* kotulskite (palladium monotelluride): r²SCAN G 19 GPa, Young's modulus E 54 GPa
* rhombohedral DyCu3S3 (R-3, #148), neutral Cu vacancy, Cu-rich conditions: r²SCAN energy of formation 0.11 eV
* Hg3ZnSe4 (I-42m), interstitial Ar: r2SCAN+rVV10 relaxation volume of one Ar interstitial 18.2 Å^3, total magnetic moment of the cell with one extra Ar atom relative to the pristine cell 0.00 μ_B
* orthorhombic WNiSi (Pnma, #62): r²SCAN volume 12.5 A^3/atom
* hübnerite (manganese tungstate), start: HSE06: G₀W₀@HSE06 G₀W₀(HSE06) fundamental gap 3.98 eV, spin-conserving Eg^dir (G0W0/HSE06) 4.09 eV, exchange splitting of the conduction band minimum from G0W0 on top of HSE06 0.00 eV, VBM spin splitting (G0W0, HSE06 starting point) 0.00 eV
* Ba3VO5 (P4/ncc): r2SCAN+U E_f -2.94 eV/atom
* ZrAgZn (P4/nmm): r²SCAN volume 17.9 A^3/atom
* (100)-oriented triclinic Ba3Ga4O9 surface (P-1, #2): r²SCAN surface energy per unit area 0.69 J/m2
* monoclinic NaTl(SO4)2 (C2/m, #12): G₀W₀@r2SCAN quasi-particle gap from single-shot GW 4.91 eV
* cubic YSc3O6 (Ia-3, #206), Sc-site Mn: r2SCAN, against HSE06's band edges depth of the donor charge transition level from the CBM 3.22 eV, acceptor level above the VBM 2.89 eV, trap depth of the deepest defect level, relative to the nearest band edge 2.52 eV
* orthorhombic KLi2As (Pmmn, #59): r2SCAN+rVV10 volume 22.9 A^3/atom
* orthorhombic CaAg2Bi2 (Cmcm, #63): r2SCAN+rVV10 incompressibility 49 GPa
* monoclinic ordered BeSnAs0.5P1.5 (C2, #5), Be-site In: a hydrogen-like model (on r2SCAN's band mass) (remark: a hydrogen-like estimate) HSE06 donor charge transition level below the conduction band minimum 0.03 eV, deepest defect level from the nearest band edge (HSE06) 0.03 eV
* hexagonal ScMgNi (P-62m, #189): r²SCAN volume 17.5 A^3/atom
* simple hexagonal tin: r²SCAN E_f 0.13 eV/atom; vs experiment: Sn (grey tin, Fd-3m): formation enthalpy -2.09 kJ/mol (298 K, relative to white tin)
* cubic RuGe53 (F-43m, #216): r²SCAN G 54 GPa, Young's modulus E 130 GPa
* monoclinic Pd5Pt5Al2 (C2/m, #12): r²SCAN mass per unit volume 14.62 g cm⁻³, ΔE vs. competing phases 27 meV per atom, E_coh 5.14 eV/atom, DOS at the Fermi level 0.70 per eV per atom
* cubic Li2IrAl (F-43m, #216): RPA on RPBE's orbitals, for r2SCAN's lowest face RPA surface energy 1.17 J/m2
* monazite-type lanthanum vanadate: HSE06 E_f -3.13 eV/atom
* (010)-oriented monoclinic Tb2Pt9Ge3 surface (C2/c, #15): r²SCAN surface energy per unit area 1.49 J/m2
* KPtN (P42/mmc): r²SCAN G 39 GPa, Young's modulus E 100 GPa
* GaAl3N4 (Pm), bands: hse06, direction: fastest, kelvin: 300, field: 100, length: 50: ensemble Monte Carlo (on r2SCAN's valleys corrected by HSE06) average electron transit velocity for the first 50 nm traveled in a 100 kV/cm field 1.77 10⁷ cm/s, electron drift mobility in the field direction from Monte Carlo simulation 1300 cm2/V·s
* orthorhombic Y3Zn11 (Immm, #71): r²SCAN E_f -0.38 eV/atom
* tetragonal Ba3Ta4O12 (P4/mmm, #123): r²SCAN mass per unit volume 8.33 g cm⁻³, ΔE vs. competing phases 25 meV per atom, E_coh 7.00 eV/atom, DOS at the Fermi level 0.20 per eV per atom
* ZrMoO4 (C2/m): vdW-DF-cx E_f -2.69 eV/atom
* Zr3TiAs4 (P3m1), (10-10) surface: the study of adsorption in HSE06 (starting from r2SCAN's structures) (remark: on one of two sides that nearly tie) E_ads(H) from HSE06 -0.82 eV, OH adsorption energy (HSE06) -1.888 eV, ΔE_ads(H) − ΔE_ads(OH) (HSE06) 1.07 eV
* orthorhombic Cd2ZnS3 (Imm2, #44): r2SCAN+rVV10 mh* along the lightest direction 0.46 mₑ, highest hole effective mass in any crystal direction 1.65 mₑ, energy separation between the VBM and the opposite-spin valence band edge 0.00 eV, energy separation to the next band at the valence band maximum 0.04 eV
* Hg2SnSe4 (I-4): an optimally tuned hybrid (PBE-based) tuned amount of Fock exchange in the short range 25.6 %, ⟨r²⟩ − ⟨r⟩² of the Wannier function used for tuning 3.78 Å²
* monoclinic Rb2Ge2S5 (C2/c, #15): r2SCAN+rVV10 G 8 GPa, Young's modulus E 20 GPa
* sulvanite-type copper niobium sulfide, neutral S vacancy, S-rich conditions: B3LYP energy of formation 3.48 eV
* tetragonal NiZnGa4 (I4/mcm, #140): r²SCAN volume 15.2 A^3/atom
* CeNBr (P4/nmm), interstitial Na: the study of a defect (r2SCAN, against HSE06's band edges, with one trapped carrier's self-interaction removed) formation energy of the defect with the Fermi level at mid-gap, under growth conditions that favour it 0.39 eV, interstitial E_f at EF = Eg/2 (elemental chemical potential) -1.08 eV